Computed values

r²SCAN predicts that WZnAl2 in I4/mmm has a volume of 14.6 Å^3/atom. r2SCAN+D4 predicts that NbS3-HP in P21/m has a rigidity modulus of 28 GPa and an E-modulus of 69 GPa. HSE06 gives Mg16Cr7N24S in Pm a theoretical band-gap energy of 0.67 eV. r²SCAN gives Ba7Sb3O2 in I4/mmm a density ρ of 5.44 g/cm^3, an E_hull (compound itself excluded from the hull) of 29 meV per atom, a cohesive energy of 4.07 eV/atom and a total density of states (TDOS) at E_F of 0.39 per eV per atom. r²SCAN predicts that Sc3MgN in Pm-3m has a volume of 18.4 Å^3/atom. the study of doping limits (r2SCAN, against HSE06's band edges) predicts that CsNd2CuS4 in Cmcm has an n-type dopability limit below the conduction-band minimum (CBM) of -0.03 eV and a Fermi-level limit for hole doping, measured upward from the top of the valence band of -0.25 eV. r²SCAN gives Sc39N34 in P-3m1 a theoretical band-gap energy of 0.00 eV. r2SCAN+U gives LiCrTiO4 in P4322 a density ρ of 3.94 g/cm^3 and an E_hull (compound itself excluded from the hull) of -10 meV per atom. r²SCAN predicts that Cr47MnC48 in P-62m has a volume of 8.2 Å^3/atom. r²SCAN gives Mg4Ag3Tl in P4/mmm a density ρ of 6.65 g/cm^3, an E_hull (compound itself excluded from the hull) of 12 meV per atom and a total density of states (TDOS) at E_F of 0.29 per eV per atom. r2SCAN+rVV10 gives the BaSrHfSnO6 (100) surface in F-43m (remark: from the mean of two faces 1.3 eV apart; the crystal distorts in a learned potential) an electron affinity E_ea calculated with a semilocal XC functional of 0.21 eV and an ionisation energy I at the semilocal level of 5.14 eV. r²SCAN predicts that the (110) surface of Pd3P in Pnma has a surface energy of 1.27 J m⁻². r2SCAN+rVV10 gives 1T-VSe2 a density ρ of 5.61 g/cm^3, an E_hull (compound itself excluded from the hull) of 12 meV per atom, a cohesive energy of 4.28 eV/atom and a total density of states (TDOS) at E_F of 0.46 per eV per atom. r²SCAN predicts that the (001) surface of LaPdO3 in Pnma has a surface energy of 0.90 J m⁻². the study of doping limits (r2SCAN, against HSE06's band edges) gives HgP2 in P43212 an n-type dopability limit below the conduction-band minimum (CBM) of 0.38 eV and a Fermi-level limit for hole doping, measured upward from the top of the valence band of -0.27 eV. r²SCAN gives ScPuO4 in P2/c a formation energy from the elements of -3.38 eV/atom.